r²SCAN run on TiAlN2 in I4_1/amd, B bound to the Ti vacancy, B next to 3 N, one Al atom moved from its own site to a site of Ti finished: vibrational energy ħω of B in the fixed host (lowest of three modes) = 78 meV, vibrational energy ħω of B in the fixed host (middle of three modes) = 104 meV, vibrational energy ħω of B in the fixed host (highest of three modes) = 105 meV